Computed values

one Rh atom on free-standing graphene with a divacancy rebuilt as three pentagons and three heptagons (at the transition state for passing through) was studied in r2SCAN+rVV10 (remark: the spin state depends on the k-mesh), where its site-projected moment of Rh (Hirshfeld scheme) equals 0.05 Bohr magnetons and its N↑ − N↓ equals 0.99 Bohr magnetons.